WRh3 intermetallic (I4/mmm, #139) was studied in PBEsol (remark: without LO-TO splitting), where its top optical phonon equals 234 cm-1.
Within PBEsol, V5Ru6Si (vanadium ruthenium silicide) (Cmmm, #65) (remark: without LO-TO splitting) is found to have a top optical phonon of 360 cm-1.
Within PBEsol, InGa4PAs4 (R3m, #160) (remark: without LO-TO splitting) is found to have a top optical phonon of 353 cm-1.
Within PBEsol, TiIr2 intermetallic (Cmmm, #65) (remark: without LO-TO splitting) is found to have a top optical phonon of 311 cm-1.
Within PBEsol, Co4Pd (P-3m1) (remark: without LO-TO splitting) is found to have a top optical phonon of 306 cm-1.
K2Sn3Te5 (potassium tin telluride) (C2/m, #12) was studied in PBEsol (remark: without LO-TO splitting), where its top optical phonon equals 159 cm-1.
Within PBEsol, Ti2NbAl9 (Immm) (remark: without LO-TO splitting) is found to have a top optical phonon of 354 cm-1.
Sc2Mo2C3 (scandium molybdenum carbide) (C2/m, #12) was studied in PET-OMat-S (machine-learned potential) (remark: without LO-TO splitting), where its top optical phonon equals 666 cm-1.
Cd2HgO3 (cadmium mercury oxide) (Imm2, #44) was studied in PBEsol (remark: without LO-TO splitting), where its top optical phonon equals 447 cm-1.
Fe4Co5 intermetallic (I4/mmm, #139) was studied in PBEsol (remark: without LO-TO splitting), where its top optical phonon equals 318 cm-1.
Within PET-MAD-S 1.6 (machine-learned potential), ZrPd2Au intermetallic (I4/mmm, #139) (remark: without LO-TO splitting) is found to have a top optical phonon of 171 cm-1.
Within EAM (force field), Ta3WMo2 (Cmmm) (remark: without LO-TO splitting) is found to have a top optical phonon of 218 cm-1.